According to HISS, aluminum on the zirconium site near the interface of a-ZrO2 on a-Al2O3 (0.7 Å into the amorphous ZrO2 from interface 1, at a site bonded to 7 O) (remark: one site in one model; shallow levels aren't counted; includes a wider rearrangement of the stack) has a stable charge with the Fermi level at the VBM of amorphous ZrO2 of 1 e and a stable charge with the Fermi level at the CBM of amorphous ZrO2 of -1 e.